{"formula": "monoclinic gallium sesquioxide", "case": "Mo substitutional on Ga (MoGa), charge +2, spin 1/2, on the Ga site with 6 O at a mean 2.00 Å, about Cs symmetry, nucleus: O with 3 Ga at 1.91 to 2.11 Å and 1 Mo at 2.09 Å, 2.09 Å from the atom with the most spin, mean of 2 alike", "xc": "DD-PBE0 on HSE06 geometries", "¹⁷O isotropic hyperfine coupling constant [MHz]": -0.08, "¹⁷O dipolar hyperfine coupling T (A∥ = a_iso + 2T) [MHz]": -3.45, "oxygen-17 quadrupole coupling constant (QCC) [MHz]": -2.20, "N↑ − N↓ in the atom's Voronoi cell [electrons]": 0.029}
{"formula": "amorphous In-Zn oxide (In:Zn = 1:2)", "case": "Zn atom (bonded to 4 O at 1.95 to 2.02 Å), defect-free, quenched sample 5", "xc": "DFT-r2SCAN", "remark": "such values missed their lab check; a learned potential made the glass", "⁶⁷Zn quadrupolar coupling constant C_Q [MHz]": -11.7, "asymmetry η_Q of the quadrupole coupling tensor": 0.72}
{"formula": "Ca-doped antipolar orthorhombic Pbca ZrO2 with 6.25% Ca on the cation sites and 3.12% charge-compensating O vacancies on the O sites", "case": "clamped to the polar phase's (001) plane at -2% biaxial strain, in its own lowest orientation, one quasi-random Zr30Ca2O62 cell", "xc": "DFT-PBEsol", "remark": "not checked against measurements", "shortest pseudocubic lattice parameter [Å]": 4.977, "intermediate pseudocubic lattice parameter [Å]": 5.102, "maximum pseudocubic lattice parameter [Å]": 5.285}
{"formula": "alpha-cristobalite SiO2 (101) surface carrying 4.9 × 10¹⁴ single silanols/cm²", "case": "band of the rock of CH3 bonded to C (mixed with the O-C stretch of CH2 bonded to C and O; C-C stretch of CH3 bonded to C; the 2nd highest in wavenumber of 3 such; one mode per cell) at the reacting site after the step O-H* + Hf(OEt)4 → O-Hf(OEt)3* + EtOH, 1.6 nm² cell", "xc": "DFT-PBEsol", "remark": "such values missed their lab check in r2SCAN+rVV10; the product may have lower forms", "harmonic frequency [1/cm]": 1085}
{"formula": "F-for-O substitution at the (100) 180° domain wall of tetragonal BaTiO3", "case": "with a and b clamped to SrTiO3, charge +1, defect at (0.5, 0.5, 0) of the non-polar parent's cell, one defect per 65 Å² of wall, wall moving held flat", "xc": "LDA on r²SCAN+rVV10 geometries", "remark": "not checked against measurements; the defect partly reverses its neighbours; uncorrected for its images' field, which can attract the wall; may not be converged with the cell's length", "activation energy of the single wall step that crosses the defect, taken in the easier direction [eV]": 0.186, "E_b (wall step through the defect, harder direction) [eV]": 0.187, "overall energy barrier for the domain wall to pass the defect, easier direction [eV]": 0.412, "ΔE_barrier for the DW to pass the defect, overall, harder direction [eV]": 0.412}
{"formula": "amorphous In-Ga-Zn oxide (In:Ga:Zn = 1:4:1)", "case": "O atom (bonded to 1 In, 1 Ga and 1 Zn; to 1 In, 2 Ga and 1 Zn without the defect; 3.40 Å from the defect) at an O vacancy holding two H (charge +2; as one H on metal and a hydroxyl; the missing O was bonded to 2 Ga and 1 Zn; nearest metals Ga at 1.9 Å, Ga at 2.2 Å, Zn at 2.6 Å, Ga at 3.0 Å and Ga at 3.6 Å)", "xc": "HSE06 on r²SCAN geometries", "remark": "such values missed their lab check; a learned potential made the glass", "NQCC C_Q for ¹⁷O [MHz]": 4.43}
{"formula": "N vacancy near the interface of Al0.5Ga0.5N strained in-plane to the GaN(0001) lattice", "case": "6.1 Å into the Al0.5Ga0.5N from interface 1, the Ga face, (0001), of GaN against Al0.5Ga0.5N, at a site bonded to 2 Al + 2 Ga", "xc": "DFT-r2SCAN", "remark": "one site in one model; shallow levels aren't counted", "sole stable charge state within the GaN band gap [e]": 1}
{"formula": "fluorinated wurtzite ZnO(10-10), with 11.9 F per nm²", "case": "N atom (bonded to 2 C and Si, and to Zn of the surface) of intact adsorbed SiMe2(NMe2)2, coverage 0.75 per nm²", "xc": "HSE06 ΔSCF on r²SCAN+rVV10 geometries", "remark": "not checked against measurements; the surface is metastable, as it has a lower form; a bond of the surface opens", "N 1s core-level shift with respect to N bound to 2 C and Si in gaseous bis(dimethylamino)dimethylsilane [eV]": 2.08}
{"formula": "a-In-Zn-O (cation ratio In:Zn = 2:1)", "case": "O atom (bonded to 1 In and 3 Zn; 3.11 Å from the defect) at an O vacancy holding one H (charge -1; as H on metal; the missing O was bonded to 2 In and 2 Zn; nearest metals Zn at 1.8 Å, In at 1.8 Å, Zn at 2.3 Å, In at 2.3 Å and Zn at 3.3 Å)", "xc": "DFT-r2SCAN", "remark": "not checked against measurements; a learned potential made the glass; the structure isn't a minimum in HSE06; it may ionize in a larger cell; metals trap two of the electrons, and in HSE06 such forms are almost never as stable as charge +1; without the cell's charged background, about 0.2 eV higher per unit of positive charge; with the core hole its sign may differ", "initial-state ΔBE(O 1s) vs. the O mean in the defect-free film [eV]": 0.17, "initial-state oxygen 1s core-electron binding energy minus that of the same atom without the defect [eV]": 0.00}
{"formula": "the aqueous equilibrium [TaO(OH)4(H2O)]⁻ + C6H6O3 ⇌ [TaO(C6H5O3)(OH)3]⁻ + 2 H2O", "case": "ligand, in any protonation state: maltolate", "xc": "PBE0-D3(BJ)/SMD//B3LYP-D4 with no outer waters", "remark": "not checked against measurements, and ωB97M-V/SMD's mean absolute error on binding constants is 9.3 log units", "base-10 logarithm of the equilibrium constant at 25 °C": 8.3}
{"formula": "aqueous-phase scission of the germanium–silicon bond in GeH2F-SiH3 (a molecular model for SiGe) by the HF2⁻ ion", "case": "3 further explicit waters, etchant at 1 mol/L, a second alternative to the lowest path found, associative path", "xc": "DLPNO-CCSD(T)/CBS//B3LYP-D4 plus ωB97M-V/SMD solvation", "remark": "this method missed its lab check; rough, as a constrained structure stands in for a saddle; ωB97M-V's barriers for Ge and SiGe are far above those from measured etch rates", "free energy of activation ΔG_act (25 °C, max. rise from reactants or any prior minimum) [kJ/mol]": 168.6}
{"formula": "bare SnO2(110) in the rutile structure", "case": "ordered monolayer of the phosphonic acid C4H11O3P (R-PO(OH)2 → RPO3H* + H*, R = butyl, H* on a surface anion), 4.66 molecules per nm², 2 per cell", "xc": "BEEF-vdW on rev-vdW-DF2 geometries", "remark": "not checked against measurements; sensitive to the slab's thickness; not every molecule is bonded to the surface; protons moved, so the layer isn't quite the equation's product", "reaction energy per molecule relative to the uncoated surface and gas-phase molecules (negative = favorable) [eV]": -2.26}
{"formula": "pre-reaction complex of the gas-phase ligand exchange AlF3 + GeH4 → AlHF2 + GeH3F", "case": "singlet", "xc": "ωB97X-D3(BJ)", "r(Al–F) of the scissile bond [Å]": 1.65, "Mayer bond order of the reaction's scissile Al–F bond": 1.07, "r(Ge–H) of the scissile bond [Å]": 1.58, "Mayer bond order of the reaction's scissile Ge–H bond": 0.71, "Al–H distance (bond formed in the reaction) [Å]": 1.88, "Mayer bond order (MBO) of the Al–H bond created during the reaction": 0.25}
{"formula": "a-In-Zn-O (cation ratio In:Zn = 1:3)", "case": "Zn atom (bonded to 4 O; 2.73 Å from the defect) at an O vacancy holding one H (charge -1; as H on metal; the missing O was bonded to 2 In and 1 Zn; nearest metals Zn at 1.9 Å, In at 2.1 Å, In at 2.2 Å, Zn at 2.6 Å and Zn at 2.9 Å)", "xc": "DFT-r2SCAN", "remark": "such values missed their lab check; a learned potential made the glass; it may ionize in a larger cell; metals trap two of the electrons, and in HSE06 such forms are almost never as stable as charge +1", "⁶⁷Zn quadrupolar coupling constant C_Q [MHz]": -23.7, "asymmetry η_Q of the quadrupole coupling tensor": 0.62}
{"formula": "the gas-phase ligand exchange TaH(CH3O)4 + SiH4 → TaH2(CH3O)3 + SiH3OCH3", "xc": "ωB97X-D3(BJ)", "molar activation entropy from infinitely separated reactants along the singlet reaction path at 1 bar and 298 K [J/(mol K)]": -159.5, "ΔZPE‡ (singlet, relative to separated reactants) [kJ/mol]": 12.5}
{"formula": "bixbyite yttrium sesquioxide", "case": "Ti substitutional on Y (TiY), charge +2, spin 1/2, on the Y site with 6 O at a mean 2.28 Å, about C1 symmetry, nucleus: O with 3 Y at 2.25 to 2.36 Å, with the most spin", "xc": "DFT-HSE06", "PAW-sphere p spin population of the atom [electrons]": 0.654}
{"formula": "wurtzite aluminium nitride", "sg": "#186", "case": "complex formed by an O substitutional on N and a C substitutional on N (ON–CN), charge -1, spin 1/2, about Cs symmetry, nucleus: Al with 4 N at 1.87 to 1.90 Å, 3.13 Å from the atom with the most spin, mean of 2 alike", "xc": "DFT-HSE06", "remark": "this charge is never the stable one", "quadrupole coupling constant C_Q(²⁷Al) [MHz]": 1.93, "asymmetry of the EFG tensor": 0.28, "N↑ − N↓ in the atom's Voronoi cell [electrons]": 0.010, "site-projected net spin of s character (PAW sphere) [electrons]": 0.003, "PAW-sphere p spin population of the atom [electrons]": 0.003, "integrated d spin density inside the atomic PAW sphere [electrons]": 0.001}
{"formula": "the reaction SiH2Cl2* → SiHCl2* + H* on Si-terminated tetragonal WSi2(112) precovered with 4.8 CH3 per nm²", "case": "1.24 nm² cell", "xc": "rev-vdW-DF2", "remark": "this method missed its lab check on clean surfaces' barriers; the surface itself rearranges; the saddle is mainly another motion than the bond's breaking", "energy barrier for the surface reaction from the adsorbed initial state [eV]": 0.97, "transition-state energy relative to the gas-phase reactant [eV]": 0.72, "E_TS(covered) − E_TS(clean), both relative to the gas phase [eV]": 0.85}
{"formula": "a-Ga-Zn-O (cation ratio Ga:Zn = 1:1)", "case": "O atom (neighbours Ga at 1.82 Å (which has 4 O), Ga at 1.83 Å (4 O), Zn at 2.05 Å (3 O); 2.93 Å from the defect) at an O vacancy holding two H (charge 0; as two H on metals; the missing O was bonded to 2 Ga and 1 Zn; nearest metals Ga at 1.7 Å, Ga at 2.0 Å, Zn at 2.4 Å, Zn at 3.0 Å and Zn at 3.3 Å)", "xc": "HSE06 on r²SCAN geometries", "remark": "such values missed their lab check; a learned potential made the glass", "NQCC C_Q for ¹⁷O [MHz]": 5.72, "asymmetry η_Q of the quadrupole coupling tensor": 0.71}
{"formula": "monoclinic zirconium(IV) oxide", "sg": "#14", "case": "complex formed by a C substitutional on O and a C substitutional on O (CO–CO), charge -1, spin 1/2, on the O site with 4 Zr at a mean 2.21 Å and the O site with 3 Zr at a mean 2.09 Å, about C1 symmetry, nucleus: Zr with 6 O at 2.03 to 2.51 Å and 1 C at 2.26 Å, 2.26 Å from the atom with the most spin", "xc": "DD-PBE0 on HSE06 geometries", "remark": "hardly checked against measurements for such a metal; this charge is never the stable one; much of the isotropic part may be the PAW potential's error; the isotropic part is numerically unsure by about 3 MHz; the orbital term is left out, and may be large; the isotropic part lacks core polarization", "isotropic component of the ⁹¹Zr hyperfine tensor [MHz]": 26.9}
{"formula": "orthorhombic hafnium disilicide (HfSi2)", "sg": "#63", "case": "free-standing (110) slab, 1.89 nm thick,, 32 atomic layers, both faces Si-terminated and cut 0.38 Å above the next Si layer", "xc": "PBEsol on rescaled r²SCAN geometries", "electronic density of states at the Fermi energy, N(E_F) [states/(eV atom)]": 0.273}
{"formula": "gaseous Ti(NMe2)3(O2CH)", "case": "name: tris(dimethylamido)(formato)titanium", "xc": "G0W0@ωB97X-D3(BJ)//ωB97X-D3(BJ)", "remark": "not checked against measurements", "binding energy of occupied level 13, counted from the highest, with levels of like energy grouped [eV]": 15.4, "binding energy of occupied level 14, counted from the highest, with levels of like energy grouped [eV]": 15.5, "binding energy of occupied level 15, counted from the highest, with levels of like energy grouped [eV]": 15.8, "binding energy of occupied level 16, counted from the highest, with levels of like energy grouped [eV]": 15.9, "binding energy of occupied level 17, counted from the highest, with levels of like energy grouped [eV]": 16.6, "binding energy of occupied level 18, counted from the highest, with levels of like energy grouped [eV]": 19.7}
{"formula": "single Zn atom adsorbed at a close-packed step of V(110)", "xc": "RPBE", "remark": "the same calculation in r2SCAN+rVV10 missed its lab check on barriers; the program warned about an electronic state", "hop barrier on the terrace at the top of the step [eV]": 0.072, "energy barrier for hops parallel to the step, at its lower edge [eV]": 0.147, "hopping barrier for interlayer transport down the step, measured from the upper-edge site [eV]": 0.395, "downhill exchange barrier at the step, from the upper edge [eV]": 0.466}
{"formula": "gas-phase ligand-exchange reaction NbH2Cl3 + SiH4 → NbH3Cl2 + SiH3Cl", "xc": "ωB97X-D3(BJ)", "Nb-H bond length in the first product (bond formed by the reaction) [Å]": 1.70, "Mayer bond index for the Nb-H bond formed in the first product": 0.94, "partial atomic charge (Hirshfeld) on Nb in product 1 [e]": 0.62, "r(Si–Cl) for the bond formed in the second product [Å]": 2.05, "Mayer's bond order for the new silicon-chlorine bond in the second-listed product": 1.13, "Hirshfeld charge of the silicon atom in the second product [e]": 0.34}
{"formula": "InSb (F-43m) with Si on 3.12% of the In sites (4.5×10²⁰ cm⁻³)", "case": "periodic array of neutral dopants, at the undoped r2SCAN+rVV10 lattice, no spin-orbit coupling", "xc": "TASK on r²SCAN geometries", "remark": "not checked against measurements", "dopant scattering strength for electrons 0.74 eV from the band edge at scattering vector 0.83 Å⁻¹, as rms matrix element times cell volume [eV Å³]": 240}
{"formula": "additional beryllium atom in the amorphous WSi2 matrix", "case": "relaxed from the largest voids, mean over sites", "xc": "RPBE on r²SCAN geometries", "remark": "not checked against measurements; a learned potential made the glass; the glass settled further at some sites", "E_sol (ref. bulk Be) [eV]": -0.07}
{"formula": "bixbyite diindium trioxide", "sg": "#206", "case": "complex formed by a N substitutional on O and a Mg substitutional on In (NO–MgIn), charge +2, spin 1, on the In site with 6 O at a mean 2.19 Å, about C1 symmetry, nucleus: Mg with 5 O at 1.99 to 2.16 Å and 1 N at 2.33 Å, part of the defect, 2.33 Å from the atom with the most spin", "xc": "r²SCAN on HSE06 geometries", "e²qQ/h for ²⁵Mg [MHz]": 18.4, "N↑ − N↓ in the atom's Voronoi cell [electrons]": 0.007}
{"formula": "tetragonal ditungsten nitride (W2N)", "sg": "#141", "case": "unsupported nanowire of diameter 0.55 nm with its axis along [110], made, 12 atoms per repeat, as W8N4, 300 K, current along the wire", "xc": "RPBE on rescaled r²SCAN geometries", "remark": "not checked against measurements; partly reconstructed from the ideal cut; functionals differ widely on its moments; its moments gain little, and may vanish with more k-points; gapped, so only thermal carriers conduct and the value is very unsure", "conductance in the ballistic limit [G₀]": 0.360, "area-normalized ballistic conductance [×10¹⁵ S/m²]": 0.115, "conductance per unit cross section relative to bulk in the ballistic limit": 0.132, "σ/σ_bulk in the constant relaxation time approximation with τ = τ_bulk": 0.0217, "proportion of the ballistic conductance G_bal in the spin channel with the higher transmission [%]": 66}
{"formula": "amorphous indium gallium zinc oxide (In:Ga:Zn = 3:1:1 in atomic ratio) with interstitial hydrogen", "case": "mean over sites", "xc": "HSE06 (relaxed in HSE06) + transition-state theory with r²SCAN prefactors", "remark": "a learned potential made the glass; not checked against measurements; in r2SCAN it would probably ionise first at some sites; leaves out hops that are too fast for the theory, which lowers the mean", "log10 rate constant (s⁻¹) at 250 °C for M–H → M′–H transfer over the lowest barrier, q = -1": 5.7, "log10 rate constant (s⁻¹) at 400 °C for M–H → M′–H transfer over the lowest barrier, q = -1": 7.3}
{"formula": "gas-phase protonolysis Si(CH3)3(N(CH3)2) + PH3 → CH3Si(CH3)2PH2 + HN(CH3)2", "xc": "CCSD(T)//ωB97X-D3(BJ)", "reaction enthalpy ΔH_r (298 K) [kJ/mol]": 38.9}
{"formula": "zinc-blende GaAs", "sg": "F-43m", "case": "B on Ga's site next to Mg on Ga's site, charge -1, Cs symmetry, local vibrational mode: the 3rd highest of 6", "xc": "RPBE at r²SCAN's lattice", "vibrational wavenumber in the harmonic approximation using a cell with 64 sites and a single k point [1/cm]": 488}
{"formula": "bare (0001) β-Si3N4", "case": "F atom (bonded to C, and to Si of the surface) of intact adsorbed CHF3, coverage 0.67 per nm²", "xc": "PBEsol ΔSCF on r²SCAN+rVV10 geometries", "remark": "not checked against measurements; the surface is metastable, as it has a lower form; at best metastable, as a reacted form is lower; less sure, as electrons probably drifted into a level that the hole pulls down", "F 1s binding energy shift relative to F bonded to C in gas-phase CHF3 [eV]": -0.65}